Ti<sub>5</sub>Sn<sub>3</sub> [#193], Y<sub>Ti</sub> (15-fold site), 1 in every 20 substituted | r²SCAN | lattice constant a 8.061 Å | lattice constant c 5.466 Å | mean distance from the doped site to its 15 nearest neighbours 3.296 Å | change in volume per atom 2.039 %
G-phase Ti<sub>6</sub>Co<sub>7</sub>Al<sub>16</sub>, Zn<sub>Co</sub> (site 1 of 2), 1 in every 7 substituted | MACE-MPA-0 (machine-learned potential) | substitution energy 1.86 eV
Y<sub>3</sub>RhZn<sub>2</sub> [#123], neutral Zn<sub>Y</sub> (14-fold site), 24-atom simulation cell, with respect to the elemental phases | LDA (remark: doubtful: it includes the strain energy of another functional's geometry) | defect formation energy 1.58 eV
InSbTe<sub>4</sub> [#12] | HSE | theoretical band gap 0.00 eV